compound & symmetry & system & method & remark & result \\
\hline
monoclinic Al$_{8}$Mo$_{3}$ & C2/m, #12 & point defect $\mathrm{Mo_{i}}$, unit cell angle β = 101° & RPBE & not checked against measurements; its lowest form is Mo on Al's site plus Al interstitial & effective formation energy (stoichiometric crystal at 300 °C) 4.99 eV; binding energy (positive if they attract) (Mo on Al's site and Al interstitial) 0.15 eV \\
oxygen vacancy (V_O) in the vicinity of the SiO$_{2}$/Si(111) interface & - & 4.5 Å from interface 1 in a-SiO$_{2}$, coordinated by 2 Si & HSE & one site in one model & net spin moment (charge state +2) 0.00 μB; shortest distance across the vacancy, Si-Si (charge state +2) 4.41 Å \\
non-defective Al–O bond near the interface of amorphous Al$_{2}$O$_{3}$ on the SnO(001) surface & - & 0.4 Å into the amorphous Al2O3 from interface 1, total charge 0, reaction: Al-O + H2O → Al-OH + H-O & r²SCAN+rVV10 & one path at one site in one model; may include a change elsewhere in the stack; not checked against measurements & energy of the initial state relative to the neutral site alone and H2O in the gas 0.76 eV; energy of the transition state relative to the neutral site alone and H2O in the gas 1.04 eV; energy of the final state relative to the neutral site alone and H2O in the gas -0.13 eV \\
amorphous In-Ga-Zn-O (In:Ga:Zn = 2:1:3) & - & O atom (bonded to 2 In and 1 Zn at 2.02 to 2.23 Å), defect-free, melt-quenched sample 4 & r²SCAN with semicore states & such values missed their lab check; a learned potential made the glass & quadrupole coupling C_Q of ¹⁷O 4.40 MHz \\
O_i point defect near the interface of a-Hf$_{0.5}$Zr$_{0.5}$O$_{2}$ on a-SiO$_{2}$ & - & amorphous Hf$_{0.5}$Zr$_{0.5}$O$_{2}$ layer, 1.2 Å away from interface 1, bonded to 3 zirconium atom(s) when the charge is +1 and 3 when it is -2 & HSE & one site in one model; a metastable level; includes a wider rearrangement of the stack; the defect moves or rebonds away from this site; not converged with the cell's size; this method missed its lab check & transition level above valence band of amorphous Hf0.5Zr0.5O2 (0/-1) 1.84 eV; transition level below conduction band of amorphous Hf0.5Zr0.5O2 (0/-1) 3.46 eV; transition level above valence band of amorphous SiO2 (0/-1) 2.60 eV; transition level below conduction band of amorphous SiO2 (0/-1) 4.87 eV \\
CNH* → CN* + H* on Al/Cu-terminated η2-CuAl(001) (axes b < c < a) & - & - & harmonic transition-state theory on rev-vdW-DF2 & this method missed its lab check on barriers & log10 of the forward rate constant in s⁻¹ (200 °C) 6.6; log10 of the forward rate constant in s⁻¹ (300 °C) 8.0; log10 of the forward rate constant in s⁻¹ (400 °C) 9.0; log10 of the backward rate constant in s⁻¹ (300 °C, per site at unit coverages) 1.0 \\
MgZnO2 (Pmc21) with Mo on 6.25% of the Mg sites (1.3×10²¹ cm⁻³) & - & ordered alloy, periodic array of neutral dopants, at the undoped r2SCAN lattice, site symmetry 1, no spin-orbit coupling & r²SCAN & not checked against measurements; another form is close in energy, and other methods may prefer it & share of the conduction band edge on Mo 13 %; spin splitting of the conduction band edge (minority minus majority) 0.142 eV \\
a single Co adatom on bare α-quartz SiO2(0001), closed by siloxane bridges & - & - & transition-state theory on rev-vdW-DF2 with r²SCAN+rVV10's prefactor & the same calculation in r2SCAN+rVV10 missed its lab check on barriers; the search for paths was incomplete; the saddle is unconfirmed; only a scale, as the barrier is under 3 kT & rate per path of hopping in the second easiest direction (100 °C) 2.4e+11 s⁻¹; rate per path of hopping in the second easiest direction (250 °C) 5.3e+11 s⁻¹; rate per path of hopping in the second easiest direction (400 °C) 8.1e+11 s⁻¹ \\
sinoite (Si$_{2}$N$_{2}$O) & - & $\mathrm{Pt_{i}}$ diffusion, path: the lowest for long-range travel along one line, charge 0 & GGA-PBEsol & not checked against measurements & migration barrier 0.75 eV \\
hexagonal NbN & P$\bar{6}$m2, #187 & titanium diffusion by exchange with a vacancy, on the Nb sublattice, in a pair with one Nb vacancy & RPBE on r²SCAN geometries & the same calculation in r2SCAN missed its lab check & activation energy of diffusion at a fixed vacancy concentration 2.64 eV \\
unpassivated Si(111) surface in the 2×2 adatom–rest-atom structure & - & C atom (in CH3AlCl; bonded to 3 H and Al) of reacted AlMe2Cl (split into CH3AlCl (on Si) and CH3 (on Si)), coverage = 0.65/nm2 & r²SCAN on r²SCAN+rVV10 geometries & the real surface's full reconstruction is left out; other products may be lower & Bader charge of C (ground state) -0.80 e; Bader charge of C (with the core hole, counting its charge) -1.36 e; adsorbate's gain of Bader electrons with the core hole (which overstates the charge transfer) 0.38 \\
SiCH3 adsorbed on Ni-terminated δ-Ni2Si(100) (axes b < a < c) precovered with 13.4 Si per nm² & - & slab area 1.05 × 10⁻¹⁴ cm² per cell & RPBE//rev-vdW-DF2 & the same calculation in rev-vdW-DF2 missed its lab check on clean surfaces & formation energy (against CH4(g), SiH4(g) and H2(g)) 0.28 eV; change in adsorption energy from the clean surface (positive if weaker) 0.56 eV \\
the gas-phase abstraction Nb((CH3)3CN)(N(CH3)2)3 + CH3 → Nb(CH3C(CH2)(CH3)N)(N(CH3)2)3 + CH4 & - & - & transition-state theory with Eckart tunneling on PW6B95-D3(BJ)//ωB97X-D3(BJ) & not checked against measurements & log10 of the rate constant in cm³ molecule⁻¹ s⁻¹ (100 °C, high-pressure limit) -18.1; log10 of the rate constant in cm³ molecule⁻¹ s⁻¹ (200 °C, high-pressure limit) -17.2; log10 of the rate constant in cm³ molecule⁻¹ s⁻¹ (300 °C, high-pressure limit) -16.4; log10 of the rate constant in cm³ molecule⁻¹ s⁻¹ (400 °C, high-pressure limit) -15.9 \\
cubic MgO & Fm$\bar{3}$m, #225 & point defect $\mathrm{Co_{i}}$, lowest-energy state along the hop path & GGA-PBEsol & a rival form or path lies close; the supercell may bias an open shell's anisotropy; not checked against measurements & lowest principal value of the elastic dipole (positive if it expands the crystal) (charge +1, Fermi level at the valence band top) 21.9 eV; middle principal value of the elastic dipole (positive if it expands the crystal) (charge +1, Fermi level at the valence band top) 22.5 eV; highest principal value of the elastic dipole (positive if it expands the crystal) (charge +1, Fermi level at the valence band top) 22.5 eV \\
short-circuited thin-film capacitor of (001)-oriented P4mm PbTiO$_{3}$ contacted by the SrO planes of two SrRuO$_{3}$(001) electrodes & - & 17 cation planes thick, ending in TiO2, cubic perovskite SrRuO3 strained to fit the film, abrupt single-domain model, with Nb in place of all the outermost cations at its top interface, polarized away from the top interface, reached by spontaneous reversal from the opposite polarity & TASK on r²SCAN+rVV10 geometries & not checked against measurements; sensitive to the k-mesh; carriers spilled into the film in r2SCAN+rVV10, so barriers and fields reflect a pinned band edge, not the interface; electrons in the film probably pin an interface's barrier; sensitive to spin in the reference capacitor; a band edge is near the Fermi level in r2SCAN+rVV10, so carriers may spill into the film in the reference capacitor & shift of the top interface's electron barrier from the stoichiometric interface's (with the stoichiometric capacitor polarized the opposite way) 0.26 eV \\
SnF$_{4}$(001) surface & - & reaction Sn(SCH3)4* → Sn vacancy + Sn(SCH3)4(g) at a top Sn atom (originally bonded to 6 F), in-plane supercell area: 1.65 nm2 & RPBE//r²SCAN+rVV10 & not checked against measurements; a state may be metastable & desorption energy of the etch product 0.91 eV \\
amorphous In-Zn oxide (In:Zn = 1:2) & - & O atom (bonded to 1 In and 3 Zn; 2.73 Å from the defect) at interstitial H (charge -1; as a hydroxyl; nearest metals Zn at 2.4 Å, In at 2.5 Å, Zn at 2.6 Å, In at 2.7 Å and Zn at 2.7 Å) & HSE06 on r²SCAN geometries & such values missed their lab check; a learned potential made the glass; it may ionize in a larger cell; metals trap two of the electrons, and in HSE06 such forms are almost never as stable as charge +1 & quadrupole coupling C_Q of ¹⁷O 0.95 MHz \\
O-deficient site (V_O) with 2 F added, close to the a-HfO$_{2}$/a-SiO$_{2}$ interface & - & 2.0 Å into the a-HfO$_{2}$ from interface 1 & HSE & one site in one model; a metastable level; involves a charge at which the stack's own anions bond to each other; this method missed its lab check & transition level above valence band of amorphous HfO2 (+2/+1) 1.60 eV \\
cubic HfC & Fm$\bar{3}$m, #225 & point defect $\mathrm{Ge_{i}}$ & RPBE on r²SCAN geometries & not checked against measurements; it pushes an atom of C off its site & solution energy (against bulk Ge) 6.56 eV \\
cubic Sc2O3 & Ia-3 & Pt on Sc's site, on the 24d site with 6 O neighbours at a mean 2.12 Å & DD-RSH-CAM & - & zero phonon line (hole capture at charge -1) 3.65 eV; relaxation energy (hole capture at charge -1) 1.22 eV; mean phonon energy (hole capture at charge -1) 51 meV; lower bound on the Huang Rhys factor (hole capture at charge -1) 23.9; classical barrier to nonradiative capture (hole capture at charge -1) 1.20 eV; emission peak if radiative (hole capture at charge -1) 2.43 eV \\
dimerized (100) face of Si$_{0.5}$Ge$_{0.5}$, each dimer carrying OH on its silicon atom and H on its germanium atom, with the OH groups zigzagging from side to side along the row & - & F atom (in F6Mo; bonded to Mo; accepting an H bond from O; one of 5 alike) of reacted MoF6 (split into F5Mo (on Ge) and F (on Si)), coverage = 0.82/nm2 & PBEsol ΔSCF on r²SCAN+rVV10 geometries & its lab check passed, but had no case like this; one random arrangement of the alloy; other products may be lower; less sure, as electrons probably drifted into a level that the hole pulls down & core-level F 1s binding energy (from the vacuum level of the adsorbate-free surface, calibrated to one measured line) 688.85 eV \\
Nb(110) with 0.8 F per nm² on its terrace & - & etch step *NbF3 + *F → NbF4(g) (the Nb is an adatom, and takes F from the terrace), 1.23 nm² cell & r²SCAN+rVV10 & not checked against measurements & reaction energy (to the adsorbed products, before desorption) 0.09 eV \\
aqueous conversion of [Zr(C6H4NO2)(OH)(H2O)5]²⁺ (square antiprismatic, singlet, ligand bound by 1 carboxyl O and 1 ring N) to [Zr(C6H4NO2)(OH)(H2O)4]²⁺ (capped trigonal prismatic, singlet, ligand bound by 1 carboxyl O and 1 ring N) & - & balanced by liquid water; ligand, in any protonation state: picolinate & ωB97M-V/SMD//B3LYP-D4 with 12 explicit outer waters and a learned potential's vibrations & not checked against measurements; unsure by about 10 kJ/mol & standard Gibbs energy change at 25 °C 12.0 kJ/mol \\
step in which adsorbed cyclo[CH(SiCl$_{3}$)CHCHCHCH] gives up Cl to the Mo/Si-terminated MoSi$_{2}$(110) surface of tetragonal MoSi$_{2}$, leaving cyclo[CH(SiCl$_{2}$)CHCHCHCH]* & - & - & r²SCAN+rVV10//rev-vdW-DF2 & not checked against measurements & reaction energy (each species adsorbed separately) -1.35 eV \\
a-HfO$_{2}$ (6.7 F/nm²) & - & Cl atom (bonded to B, and to Hf of the surface; Cl-B 1.87 Å, Cl-surface Hf 3.00 Å) of intact adsorbed BCl3, coverage = 0.84/nm2 & r²SCAN on r²SCAN+rVV10 geometries & one small patch, and a learned potential made the glass; the surface is metastable, as it has a lower form & Bader charge of Cl (ground state) -0.70 e; Bader charge of Cl (with the core hole, counting its charge) 0.03 e; adsorbate's gain of Bader electrons with the core hole (which overstates the charge transfer) 0.17 \\
BN & F-43m & Mg on B's site next to a vacancy of B, charge -1, spin 1/2, about C1 symmetry, nucleus: N with 4 B at 1.55 to 1.58 Å, 2.42 Å from the atom with the most spin & HSE & the ground state is unsure & principal ¹⁴N hyperfine value (smallest in size) 4.35 MHz; principal ¹⁴N hyperfine value (middle in size) 4.42 MHz; principal ¹⁴N hyperfine value (largest in size) 11.7 MHz; core-polarization part of the isotropic ¹⁴N hyperfine coupling -2.22 MHz \\
uncoated W$_{2}$N(001) in the tetragonal β-Mo$_{2}$N structure type & - & ordered monolayer of the thiol C4H10S (R-SH → RS* + ½ H2, R = butyl) & BEEF-vdW on rev-vdW-DF2 geometries & not checked against measurements; the uncoated surface has a lower, rebuilt form; a small difference, which magnifies errors & reaction energy per added molecule (on going from 3.64 to 5.46 per nm², negative if favourable) -2.0 eV \\
amorphous In-Ga-Zn oxide (In:Ga:Zn = 1:4:1) & - & O atom (bonded to 2 Ga and 1 Zn; 3.29 Å from the defect) at interstitial H (charge -1; as a hydroxyl; nearest metals Ga at 2.4 Å, Ga at 2.5 Å, Ga at 2.6 Å, Ga at 3.0 Å and In at 3.1 Å) & r²SCAN & such values missed their lab check; a learned potential made the glass; metals trap two of the electrons, and in HSE06 such forms are almost never as stable as charge +1 & quadrupole coupling C_Q of ¹⁷O -3.57 MHz; field-gradient asymmetry η 0.47 \\
solid C8H20Sb2 (SMILES C[CH2][Sb]([CH2]C)[Sb]([CH2]C)[CH2]C) & - & P21/c molecular crystal with 4 formula units in the primitive unit cell & rev-vdW-DF2 & this method missed its lab check on differences between like compounds; melting and decomposition are ignored; the crystal's bond lengths may be wrong, to judge by measurements; the crystal's vibrations may need more k-points; the crystal's structure is less sure, from a coarse mesh; this functional's sublimation energies depend on the pseudopotentials & log10 of the vapor pressure in Pa (25 °C) -3.2; log10 of the vapor pressure in Pa (100 °C) 0.7; log10 of the vapor pressure in Pa (150 °C) 2.5; log10 of the vapor pressure in Pa (200 °C) 3.9; sublimation temperature at a vapor pressure of 1 Torr 412 K \\
clean Pt(111) & - & reaction Cu(acac)2 → Cu(acac)* + acac* (dissociative adsorption), 1.07 nm² simulation cell & r²SCAN+rVV10 & not checked against measurements; its electronic state is in doubt & adsorption energy before reaction (negative if bound) -2.98 eV \\
cubic Mo$_{3}$Al & Pm$\bar{3}$n, #223 & point defect $\mathrm{C_{i}}$, C at the most stable site, with 4 Mo and 2 Al neighbors, relative to diamond & PBEsol on rescaled r²SCAN geometries & not checked against measurements & solution energy (without zero-point energy) 2.55 eV \\
monoclinic ScAl$_{7}$N$_{8}$ & Cm, #8 & point defect $\mathrm{Au_{i}}$, atomically ordered alloy & HSE & a lower state may be missing; spin-orbit coupling matters here, and is left out; less sure for a partly filled d or f shell; the host's gap may be too narrow; this method missed its lab check & transition level above valence band (+1/-1) 3.94 eV; transition level below conduction band (+1/-1) 1.40 eV \\